When the etch step (*O)SiF3 + F(g) → *O• + SiF4(g) (F• breaking the last Si-O back bond, from the Si side; once the site has reacted with 1 HF) on α-quartz SiO2(0001) carrying 9.7 F per nm² (surface area of 1.44 nm² per cell) is calculated with HSE06-D3(BJ)//r2SCAN+rVV10 with a CCSD(T) cluster correction (remark: this method missed its lab check on barriers; semilocal DFT tends to lower or remove radicals' barriers), the activation energy Ea, referenced to the adsorbed state is 0.72 eV, the energy of the transition state relative to the isolated reactants is 0.76 eV, the backward barrier from the adsorbed product state is 1.58 eV and the overall energy barrier, desorption included (largest energy rise from any state to any later state) is 0.76 eV.